Computed values

Compound & Space group & lab value & Functional & Heat of formation [eV/atom] \\
\hline
AsBa$_{5}$Mo$_{4}$O$_{20}$ & P-1, No. 2 & - & r2SCAN+U & -2.53 \\
HfHgO$_{3}$ & P2$_{1}$/m, No. 11 & - & HSE06 hybrid DFT & -2.17 \\
Ca$_{8}$Ge$_{15}$MoO$_{40}$ & Pm, No. 6 & - & r2SCANh & -2.29 \\
Ge$_{2}$NY$_{4}$ & I4/mmm, No. 139 & - & r2SCAN meta-GGA & -1.15 \\
Nb$_{5}$O$_{9}$Sr$_{2}$ & P4/mmm, No. 123 & - & r2SCAN meta-GGA & -2.79 \\
SbTe$_{2}$Zn$_{3}$ & Cc, No. 9 & - & r2SCAN+rVV10 & -0.28 \\
BeS$_{2}$Zn & Pmn2$_{1}$, No. 31 & - & r2SCAN meta-GGA & -1.06 \\
Ca$_{3}$Ge$_{7}$O$_{27}$Si$_{5}$ & P1, No. 1 & - & HSE06 hybrid DFT & -2.34 \\
Cu$_{3}$PdRh$_{4}$Sn$_{8}$Zr$_{8}$ & P-4, No. 81 & - & r2SCAN meta-GGA & -0.74 \\
Cu$_{2}$P$_{2}$Ti & P-3m1, No. 164 & - & r2SCAN meta-GGA & -0.61 \\
gallium sesquisulfide & Cmc2$_{1}$, No. 36 & Ga2S3 (Cc): formation enthalpy = -122.8 kcal/mol (298 K) & r2SCAN+rVV10 & -0.81 \\
F$_{4}$Ge$_{9}$Se$_{16}$ & I-4, No. 82 & - & r2SCAN+rVV10 & -0.67 \\
Ti3Re4Si & Im-3m & - & r2SCAN meta-GGA & -0.41 \\
HfCo5 & F-43m & - & r2SCAN meta-GGA & -0.12 \\
Ge$_{2}$ScZr & Cmcm, No. 63 & - & r2SCAN meta-GGA & -0.86 \\
Ge$_{7}$Ru$_{13}$Ti$_{8}$ & P4/nmm, No. 129 & - & r2SCAN meta-GGA & -0.72 \\